Calculated properties

At the r2SCAN+rVV10 level, the rhombohedral Tl<sub>6</sub>WO<sub>12</sub>(0001) surface in R-3, rhombohedral shows an ionization energy of 7.1 eV.
At the r2SCAN+rVV10 level, the hexagonal Ca<sub>3</sub>SbBO<sub>3</sub>(11-28) surface in P6<sub>3</sub>/mmc, hexagonal shows an ionization energy of 3.7 eV.
According to DFT (r2SCAN), the (011) surface of Zn(IO3)2·H2O in P21/c has an ionization energy of 6.9 eV.
According to DFT (r2SCAN), the triclinic Bi<sub>3</sub>In<sub>5</sub>S<sub>12</sub>(100) surface in P-1, triclinic has an ionization energy of 6.7 eV.
According to DFT (r2SCAN), the monoclinic MgSiAsP(010) surface in Cc, monoclinic has an ionization energy of 5.6 eV.
According to r2SCAN+rVV10, the monoclinic Ag<sub>2</sub>AsS<sub>2</sub>(010) surface in Pc, monoclinic has an ionization energy of 5.4 eV.
According to r2SCAN+rVV10, the tetragonal BiAlSeCl<sub>4</sub>(001) surface in I-4, tetragonal has an ionization energy of 7.2 eV.
At the DFT (r2SCAN) level, the alpha-Na<sub>2</sub>PtO<sub>3</sub>(001) surface shows an ionization energy of 1.3 eV.